optB88-vdW//rev-vdW-DF2 predicts that Hf(NH₂)I₃/HfN(100) with mixed Hf/N termination (remark: the same calculation in rev-vdW-DF2 missed its lab check) has a reaction energy to form it from solid hafnium and gaseous HI, NH₃ and H₂ of -9.54 eV. r²SCAN+rVV10//rev-vdW-DF2 predicts that CH₃CHOH on PF₃-precovered Ru(0001) (2.9 PF₃/nm²) (cell cross-section 1.02 nm^2) (remark: the same calculation in rev-vdW-DF2 missed its lab check on clean surfaces) has a ΔE_f (vs. CH₄(g), H₂O(g), H₂(g)) of 1.21 eV and a ΔΔE_ads vs. clean surface (positive = weaker binding) of -0.03 eV.